Simulation summary

PET-MAD-S 1.6 (machine-learned potential) predicts that ordered Cd0.5Zn0.5S0.5Se0.5 (P63mc, No. 186) has a lattice thermal conductivity at room temperature, averaged over x, y and z of 9.710 W/m-K, a κ_L perpendicular to c at room temperature of 10.76 W/m-K, a lattice thermal conductivity in the c direction at room temperature of 7.620 W/m-K and a Tr(κ_L)/3 at room temperature with zero isotopic mass variance of 10.13 W/m-K.